Computed values

Calculations on a neutral Ge-on-Si antisite in GeSiO4 (Cmmm) (under -1.5% of biaxial strain in the (001) plane ({001} on the underlying tetragonal axes), 24-atom cell) with PBE0@PBE yield a calculated widest gap in the density of states around EF of 5.844 eV and a calculated energy separation between the highest filled and lowest empty states of 5.844 eV.